Q: What does r²SCAN give for a Zn atom (bonded to 4 O; 2.08 Å from the defect) at an O vacancy holding one H (charge +1; as H on metal; the missing O was bonded to 2 In and 1 Zn; nearest metals Zn at 2.1 Å, In at 2.1 Å, In at 2.1 Å, Ga at 3.0 Å and Zn at 3.5 Å) in amorphous InGaZnO₄ cooled from the melt at 3 K/ps (remark: such values missed their lab check; a learned potential made the glass)?
A: The nuclear quadrupole coupling constant C_Q of ⁶⁷Zn is 27.5 MHz and the asymmetry parameter of the nuclear quadrupole interaction is 0.76.